Simulation summary

Calculations on the (010) CdAs surface in Pbca (3.9 Å film) with HSE06@PBE yield a valence band maximum below the vacuum level of 4.8 eV.